| compound | space group | system | theory | remark | result |
|---|---|---|---|---|---|
| AgHS | Aem2 | sheet, 2 layers | rVV10 | - | direction-averaged hole mass m$_{h}$ (harmonic mean) 0.422 m₀ |
| SrPb$_{2}$F$_{6}$ | Immm | - | r²SCAN+rVV10+SOC | doubtful | direction-averaged hole mass m$_{h}$ (harmonic mean) 3.183 m₀ |
| ZnS$_{2}$C$_{2}$O$_{6}$F$_{6}$ | R$\bar{3}$ | 2D slab, 2 monolayers | DFT-LDA | - | direction-averaged hole mass m$_{h}$ (harmonic mean) 2.342 m₀ |
| Ag$_{2}$SiTe$_{3}$ | Cmc2$_{1}$ | - | DFT (PBEsol) | - | direction-averaged hole mass m$_{h}$ (harmonic mean) 0.461 m₀; arithmetic mean of the Voigt and Reuss shear moduli 15.58 GPa; polycrystalline Young's modulus (Hill) 42.29 GPa; Poisson's ratio ν$_{H}$ in the Hill approximation 0.357; isotropic aggregate V$_{P}$ 3.449 km/s |
| PbO | Pnma | 2D slab, 4 monolayers | BEEF-vdW | - | direction-averaged hole mass m$_{h}$ (harmonic mean) 2.432 m₀ |
| W2SeTe3 | P2/m | - | rev-vdW-DF2 | - | direction-averaged hole mass m$_{h}$ (harmonic mean) 1.398 m₀ |
| Y$_{3}$LuZn$_{4}$P$_{4}$O$_{4}$ | Pm | - | DFT (PBEsol) | - | direction-averaged hole mass m$_{h}$ (harmonic mean) 0.341 m₀; mixing energy relative to LuZnPO and YZnPO in the R$\bar{3}$m structure 0.384 meV per atom |
| GaNbO$_{4}$ | I4$_{1}$md | - | r2SCAN meta-GGA | - | direction-averaged hole mass m$_{h}$ (harmonic mean) 1.877 m₀ |
| BrCl | Cmcm | - | rev-vdW-DF2 | - | direction-averaged hole mass m$_{h}$ (harmonic mean) 1.674 m₀; arithmetic mean of the Voigt and Reuss shear moduli 7.00 GPa; polycrystalline Young's modulus (Hill) 17.60 GPa; Poisson's ratio ν$_{H}$ in the Hill approximation 0.258 |
| Ba2CaS3 | Immm | - | TASK | - | direction-averaged hole mass m$_{h}$ (harmonic mean) 0.715 m₀ |
| BiSeI | P2$_{1}$/m | 2D slab, 2 monolayers | DFT-LDA | - | direction-averaged hole mass m$_{h}$ (harmonic mean) 1.350 m₀ |
| NaMgCuF$_{6}$ | P312 | - | mBEEF | doubtful | direction-averaged hole mass m$_{h}$ (harmonic mean) 7.314 m₀ |